Relaxed structures from a DFT study of the reaction O-H* + O-Al(OiPr)2* → (O)2Al(OiPr)* + iPrOH (later ligand exchange; following O-H* + Al(OiPr)3 → O-Al(OiPr)2* + iPrOH; the grafted Al is bonded to one O and one OH of the surface) on amorphous SiO2 with 4.1 OH per nm²

They can include metastable forms, forms that only their symmetry keeps from distorting, and reference structures, such as a clean host or a free molecule. Many lattices were held, and may come from another functional. Learned potentials proposed many of the starting structures, and made any amorphous part.

A slab (1 Al, 3 C, 17 H, 61 O and 29 Si atoms), relaxed in r2SCAN+rVV10 with the first 34 atoms held:
111
Lattice="12.0481 0 0 -0.1842 12.0409 0 0 0 27.5" pbc="T T F"
H 6.495 8.504 6
H 1.397 2.37 6.221
H 5.891 4.253 6.189
H 11.44 11.547 6.235
O 0.269 11.591 6.618
O 0.771 2.226 6.933
O 8.161 3.645 7.092
H 10.633 4.226 7.212
Si 6.606 3.958 7.436
Si 6.571 8.685 7.449
Si 0.771 0.764 7.654
O 7.192 10.182 7.743
H 2.94 4.14 7.884
Si 9.444 3.98 8.027
O 5.941 2.668 8.148
O 7.549 7.546 8.092
O 5.076 8.57 8.086
O 2.237 0.405 8.21
O 6.488 5.182 8.481
O 9.145 0.083 8.704
O 11.695 0.874 8.784
O 9.067 5.368 8.81
O 3.884 10.753 8.875
O 9.703 2.679 8.951
Si 7.654 6.183 8.968
Si 7.948 10.878 9
Si 3.326 0.06 9.347
Si 10.2 1.178 9.301
Si 4.285 9.267 9.312
O 8.806 9.659 9.647
O 2.968 8.441 9.835
O 6.863 11.426 10.101
O 5.329 9.28 10.562
O 2.308 11.819 10.685
Si 3.027 4.304 9.317
O 3.058 5.9 9.425
O 4.465 1.162 9.65
Si 5.349 2.512 9.652
O 4.384 3.748 9.991
O 1.81 3.601 10.12
O 7.33 6.445 10.525
Si 2.858 7.012 10.549
O 6.522 2.594 10.763
O 10.334 1.124 10.899
O 1.391 6.759 11.192
Si 9.131 9.502 11.256
O 11.715 3.339 11.457
Si 1.288 3.331 11.631
O 4.126 7.023 11.574
O 8.984 3.232 11.685
O 10.54 10.141 11.676
Si 7.043 11.531 11.709
Si 10.414 2.463 11.814
O 8.996 7.98 11.757
Si 4.982 8.377 11.919
Si 7.577 2.456 11.973
Si 7.694 7.03 11.981
Si 1.98 0.287 12.131
O 7.956 0.881 12.06
O 8.038 10.33 12.127
O 1.917 1.927 12.189
O 0.29 11.833 12.38
O 6.407 7.888 12.534
O 1.693 4.587 12.604
Si 1.142 6.132 12.673
O 5.769 11.418 12.694
O 4.021 9.241 12.886
O 8.058 5.867 13.03
Si 11.35 10.713 12.956
O 2.707 11.583 13.247
O 10.662 1.979 13.319
O 11.679 6.135 13.253
O 7.014 2.854 13.433
O 0.075 9.425 13.542
O 1.888 7.244 13.61
Si 3.341 10.256 13.959
O 10.426 11.498 14.099
H 7.741 10.2 14.158
Si 1.081 8.45 14.382
Si 5.87 11.391 14.357
Si 10.158 0.984 14.455
Si 8.59 5.565 14.542
O 8.621 1.167 14.838
Si 7.21 2.026 14.843
O 9.231 4.113 14.816
O 7.119 10.487 14.836
O 6.096 0.858 14.895
Si 11.323 6.335 14.864
O 9.731 6.679 14.911
O 2.25 9.46 14.869
O 4.507 10.755 14.939
H 6.619 6.316 15.377
O 0.121 7.637 15.412
O 7.311 5.675 15.557
O 10.97 1.794 15.706
O 11.67 4.988 15.662
Al 10.526 3.712 15.936
O 6.97 2.929 16.138
H 7.076 3.891 16.074
H 10.793 1.565 16.64
O 10.244 3.275 17.562
H 8.699 5.463 17.851
H 7.922 4.063 18.612
C 10.07 4.041 18.748
C 8.744 4.779 18.704
H 10.888 4.776 18.814
H 8.596 5.37 19.613
H 9.348 2.367 19.887
H 11.112 2.569 19.933
C 10.158 3.102 19.935
H 10.072 3.652 20.876

A slab (1 Al, 3 C, 17 H, 61 O and 29 Si atoms), relaxed in r2SCAN+rVV10 with the first 34 atoms held:
111
Lattice="12.0481 0 0 -0.1842 12.0409 0 0 0 27.5" pbc="T T F"
H 6.495 8.504 6
H 1.397 2.37 6.221
H 5.891 4.253 6.189
H 11.44 11.547 6.236
O 0.269 11.59 6.618
O 0.771 2.226 6.933
O 8.161 3.645 7.092
H 10.634 4.226 7.212
Si 6.606 3.958 7.436
Si 6.571 8.685 7.449
Si 0.771 0.764 7.654
O 7.192 10.182 7.744
H 2.94 4.14 7.884
Si 9.444 3.98 8.027
O 5.941 2.668 8.148
O 7.549 7.546 8.092
O 5.076 8.57 8.086
O 2.237 0.405 8.21
O 6.488 5.182 8.481
O 9.145 0.083 8.704
O 11.695 0.874 8.784
O 9.067 5.368 8.81
O 3.884 10.753 8.875
O 9.703 2.679 8.951
Si 7.654 6.183 8.968
Si 7.948 10.878 9
Si 3.326 0.06 9.346
Si 10.2 1.178 9.301
Si 4.285 9.267 9.312
O 8.806 9.659 9.647
O 2.968 8.441 9.835
O 6.863 11.426 10.101
O 5.329 9.28 10.562
O 2.308 11.819 10.685
Si 3.019 4.293 9.331
O 3.04 5.889 9.475
O 4.477 1.161 9.665
Si 5.364 2.517 9.661
O 4.384 3.744 9.994
O 1.815 3.573 10.147
O 7.32 6.376 10.55
Si 2.851 7.023 10.578
O 6.559 2.67 10.755
O 10.402 1.096 10.895
Si 9.179 9.473 11.224
O 1.402 6.778 11.258
O 10.681 9.928 11.527
O 11.748 3.284 11.562
O 4.109 7.068 11.615
Si 1.313 3.295 11.667
O 8.981 7.951 11.697
Si 7.128 11.538 11.714
O 9.099 3.21 11.763
O 8.057 0.9 11.871
Si 10.488 2.352 11.917
Si 7.659 2.454 11.918
Si 4.958 8.428 11.927
Si 7.64 7.084 11.957
Si 1.987 0.257 12.136
O 8.158 10.366 12.113
O 1.933 1.889 12.226
O 0.325 11.717 12.312
O 6.407 8.009 12.47
O 1.718 4.556 12.63
Si 1.169 6.093 12.718
Si 11.482 10.482 12.814
O 5.928 11.553 12.817
O 4.072 9.321 12.93
O 11.682 6.137 13.246
O 7.904 6.138 13.256
O 2.698 11.588 13.283
O 10.757 1.783 13.405
O 7.145 2.73 13.422
O 0.285 9.233 13.382
O 1.992 7.098 13.706
O 10.5 11.136 13.932
Si 3.367 10.299 14.013
Si 10.34 0.603 14.434
Si 1.191 8.343 14.404
O 8.726 0.694 14.535
Si 5.921 11.538 14.48
Si 11.099 6.489 14.747
Si 8.202 6.832 14.706
O 9.718 7.368 14.679
Si 7.64 1.912 14.76
O 2.322 9.408 14.908
H 7.949 10.801 14.917
O 7.045 10.468 15.006
O 4.513 10.92 14.967
O 6.336 0.978 15.125
H 7.046 8.797 15.089
O 7.105 7.831 15.269
O 0.154 7.548 15.4
O 10.708 5.115 15.476
O 8.332 2.953 15.741
O 11.082 0.787 15.855
O 8.116 5.61 15.878
Al 9.374 4.264 16.243
H 7.236 5.512 16.265
H 10.78 1.453 16.481
H 0.302 3.548 17.508
O 9.738 3.943 17.869
H 11.047 5.497 18.284
C -0.033 3.607 18.548
C 10.785 4.493 18.658
H 11.78 2.598 18.901
H 0.792 3.998 19.149
C 10.298 4.619 20.09
H 9.408 5.251 20.139
H 10.037 3.632 20.481
H 11.069 5.056 20.73

A slab (1 Al, 3 C, 17 H, 61 O and 29 Si atoms), relaxed in r2SCAN+rVV10 with the first 34 atoms held:
111
Lattice="12.0481 0 0 -0.1842 12.0409 0 0 0 27.5" pbc="T T F"
H 6.495 8.504 6
H 1.397 2.37 6.221
H 5.891 4.253 6.189
H 11.44 11.547 6.235
O 0.269 11.591 6.618
O 0.771 2.226 6.933
O 8.161 3.645 7.092
H 10.633 4.226 7.212
Si 6.606 3.958 7.436
Si 6.571 8.685 7.449
Si 0.771 0.764 7.654
O 7.192 10.182 7.743
H 2.94 4.14 7.884
Si 9.444 3.98 8.027
O 5.941 2.668 8.148
O 7.549 7.546 8.092
O 5.076 8.57 8.086
O 2.237 0.405 8.21
O 6.488 5.182 8.481
O 9.145 0.083 8.704
O 11.695 0.874 8.784
O 9.067 5.368 8.81
O 3.884 10.753 8.875
O 9.703 2.679 8.951
Si 7.654 6.183 8.968
Si 7.948 10.878 9
Si 3.326 0.06 9.347
Si 10.2 1.178 9.301
Si 4.285 9.267 9.312
O 8.806 9.659 9.647
O 2.968 8.441 9.835
O 6.863 11.426 10.101
O 5.329 9.28 10.562
O 2.308 11.819 10.685
Si 3.02 4.298 9.327
O 3.054 5.894 9.45
O 4.476 1.159 9.663
Si 5.357 2.515 9.654
O 4.381 3.74 9.996
O 1.811 3.594 10.149
O 7.33 6.389 10.55
Si 2.862 7.017 10.564
O 6.556 2.645 10.747
O 10.371 1.092 10.9
O 1.409 6.77 11.231
Si 9.176 9.465 11.226
O 11.742 3.272 11.547
O 10.661 9.979 11.531
O 4.125 7.045 11.594
Si 1.308 3.309 11.667
O 8.989 7.947 11.708
Si 7.112 11.51 11.708
O 9.075 3.198 11.762
Si 7.642 2.442 11.917
Si 10.475 2.355 11.913
Si 4.966 8.409 11.92
O 8.015 0.879 11.951
Si 7.652 7.065 11.984
Si 1.993 0.273 12.135
O 8.15 10.355 12.116
O 1.948 1.908 12.218
O 0.316 11.77 12.331
O 6.412 8.003 12.479
O 1.689 4.572 12.635
Si 1.157 6.119 12.7
Si 11.456 10.539 12.818
O 5.885 11.47 12.775
O 4.029 9.293 12.89
O 7.904 6.079 13.241
O 11.671 6.2 13.213
O 2.713 11.599 13.276
O 10.723 1.826 13.416
O 7.104 2.745 13.419
O 0.27 9.291 13.362
O 1.974 7.139 13.679
O 10.465 11.2 13.939
Si 3.352 10.278 13.983
Si 1.173 8.388 14.375
Si 5.909 11.415 14.43
Si 10.346 0.663 14.482
O 8.733 0.816 14.66
Si 7.497 1.847 14.722
Si 11.117 6.551 14.729
O 9.687 7.314 14.672
H 7.982 10.629 14.723
Si 8.205 6.625 14.78
O 2.297 9.436 14.896
O 7.071 10.395 14.94
O 6.244 0.88 15.041
O 4.519 10.816 14.957
H 7.053 8.576 15.099
O 7.094 7.634 15.333
O 0.139 7.632 15.382
O 10.954 5.162 15.518
O 7.932 2.974 15.842
H 7.419 3.813 15.771
O 8.263 5.379 15.807
O 11.088 0.886 15.884
Al 9.59 4.317 16.181
H 10.778 1.627 16.448
H 0.689 3.938 17.085
O 10.139 3.183 17.341
H 0.609 2.218 17.516
C 0.465 3.234 17.891
H 11.131 5.596 18.213
C 11.094 3.44 18.388
H 1.177 3.397 18.705
C 10.883 4.832 18.96
H 10.873 2.701 19.169
H 9.849 4.965 19.288
H 11.534 5 19.822
